Simulation summary

Task: estimate the harmonic transition-state theory on rev-vdW-DF2 result for the carbon-depositing step CCHCHCCHC(C)O* → CCHCHCCHCO* + C* on the (211) face of rhodium (remark: this method missed its lab check on barriers).
Answer: 200 °C forward rate constant, log10(k/s⁻¹) 7.3, 300 °C forward rate constant, log10(k/s⁻¹) 8.4, 400 °C forward rate constant, log10(k/s⁻¹) 9.2 and log10 of the site-normalized backward rate constant in s⁻¹ at unit coverages, 300 °C 0.7

Q: What does optB88-vdW//rev-vdW-DF2 give for the dissociation of adsorbed CH3CCHC(CH2)O into adsorbed CH3CCHC(CH)O and H on Mo(321) (remark: not checked against measurements)?
A: The reaction energy at infinite separation of the adsorbed species is -0.31 eV.

Q: What does transition-state theory on HSE06-D3(BJ)//r²SCAN+rVV10 give for the reaction [C2H5S]* + MoCl5 → Cl* + [C2H5S]MoCl4 at a full inhibitor layer of ethanethiol (bound by EtSH + OH* → C2H5S* + H2O; 4.5 per nm²), less one molecule per cell, on amorphous Al2O3 with 7.2 OH per nm² (1.11 nm² cell, gas at 10 Pa) (remark: not checked against measurements; from a constrained structure, not a true saddle; one patch of a glass that a learned potential made; the slab has a lower form; with estimated vibrations)?
A: The log10 of the rate constant from the adsorbed state in s⁻¹ at 400 °C is 6.2.

Task: estimate the HSE06 result for charge-compensated Sb-doped tetragonal Hf0.5Zr0.5O2 (P42/nmc) with Sb on 6.25% of cation sites and vacancies on 1.56% of O sites (σ = 0, single SQS configuration, Hf15Zr15Sb2O63) (remark: not checked against measurements; the tetragonal cell is distorted, and is tetragonal only on average).
Answer: smallest pseudocubic lattice constant 5.088 Å, intermediate axis length of the pseudocubic unit cell 5.101 Å and length of the longest pseudocubic cell edge 5.222 Å

Q: What does PBEsol give for Zn at the Σ7 (21-30)[0001] symmetric tilt grain boundary in hcp Ru (one solute atom per 0.61 nm²) (remark: only its sign in r2SCAN was checked against measurements; the host has moments that may be an artifact)?
A: The Rice-Wang embrittlement energy per solute atom, signed negative for embrittlers and positive for cohesion enhancers, solute not redistributed after cleavage is -0.60 eV.

Task: estimate the PBEsol result for a Va_Al center in IrAl (Pm-3m) (remark: the same calculation in r2SCAN missed its lab check on diffusion in compounds; pairs of vacancies form at almost no cost in this crystal).
Answer: E_a of diffusion including the defect formation energy, stoichiometric compound at 300 °C 2.55 eV

Task: estimate the PBEsol on HSE06 geometries result for a Zn_Si center in β-silicon nitride (charge 0, spin 1, about Cs symmetry, nucleus: Si with 4 N at 1.66 to 1.76 Å, 3.52 Å from the atom with the most spin, mean of 2 alike) (remark: the isotropic part lacks core polarization).
Answer: Fermi-contact hyperfine coupling a for silicon-29 3.21 MHz and ²⁹Si anisotropic hyperfine parameter b (with A∥ = a + 2b) -0.14 MHz

Q: What does r²SCAN give for a Zn atom (bonded to 4 O; 2.94 Å from the defect) at an O vacancy holding two H (charge +2; as one H on metal and a hydroxyl; the missing O was bonded to 1 Ga and 3 Zn; nearest metals Ga at 1.9 Å, Zn at 1.9 Å, Zn at 2.1 Å, Zn at 2.8 Å and Zn at 3.3 Å) in Ga-Zn-O in the amorphous phase (Ga:Zn at. ratio 1:2) (remark: not checked against measurements; a learned potential made the glass; without the cell's charged background, about 0.2 eV higher per unit of positive charge; with the core hole its sign may differ)?
A: The initial-state Zn 1s core-level shift (CLS) from the mean Zn binding energy in the defect-free film is -0.05 eV and the defect-induced initial-state shift in the Zn 1s binding energy of the same atom is -0.01 eV.